Simulation summary

## magnesium yttrium copper phosphide MgYCuP2 [P3m1], (11-20) face, d_slab = 12.0 Å
r²SCAN results
surface energy σ: 1.13 J m⁻²

## ClHfSe2Tl(010) surface [P2_1/m], d_slab = 11.3 Å
r²SCAN results
surface energy σ: 0.34 J m⁻²